Simulation summary

Cu2HgGeSTe3 [Cm], (010) surface, 8.5 Å film / HSE06 hybrid DFT (remark: doubtful: it includes the strain energy of another functional's geometry) / surface energy: 0.3 J/m2
Li4CuNBr2 [Immm], (100)-oriented surface, 9.1 Å film / TM (remark: doubtful: it includes the strain energy of another functional's geometry) / surface energy: 0.9 J/m2
PbS2 [Pa-3], (110) surface, 9.7 Å film / HSE12 (remark: doubtful: it includes the strain energy of another functional's geometry) / surface energy: 0.2 J/m2
CaBiO2I [Cmcm], (110)-oriented surface, 15.7 Å film / SevenNet-l3i5 (machine-learned potential) / surface energy: 0.5 J/m2
PtSbSe [Pmn21], (010) surface, 10.3 Å film / SCAN+rVV10 (remark: doubtful: it includes the strain energy of another functional's geometry) / surface energy: 1.5 J/m2
BaIr2In5 [Immm], (100)-oriented surface, 10.9 Å film / optPBE-vdW (remark: doubtful: it includes the strain energy of another functional's geometry) / surface energy: 0.8 J/m2
HfTaCN [R-3m], (11-20) surface, 4.8 Å film / PET-MAD-S 1.6 (machine-learned potential) / surface energy: 3.4 J/m2
AgZn4 [I4/mmm], (101) surface, 8.2 Å film / HSE12 (remark: doubtful: it includes the strain energy of another functional's geometry) / surface energy: 0.7 J/m2
Sc3ZnAl2 [P4/mmm], (110)-oriented surface, 9.3 Å film / r2SCAN meta-GGA (remark: doubtful: the cells may differ in a second way, such as a distortion that only some of them made, so their differences needn't come from the stated change) / surface energy: 1.4 J/m2
β-uranium sesquinitride, (0001)-oriented surface, 11.3 Å film / SevenNet-l3i5 (machine-learned potential) / surface energy: 1.1 J/m2
AgSbS2 (silver antimony sulfide) [P2/c], (010)-oriented surface, 11.4 Å film / HSE06 hybrid DFT / surface energy: 0.1 J/m2
Zr4CoGa [P4/mcc], (101) surface, 4.1 Å film / DFT (PBEsol) / surface energy: 1.9 J/m2